Compound & Case & Theory & Remark & ¹¹⁵In quadrupolar coupling constant C_Q [MHz] \\
\hline
low-density a-InGaZnO$_{4}$ model with ρ = 5.24 g·cm⁻³ & In atom (bonded to 5 O at 2.08 to 2.20 Å), quenched sample no. 8, free of defects & r2SCAN with semicore states & such values missed their lab check, which had only other elements; a learned potential made the glass & 175 \\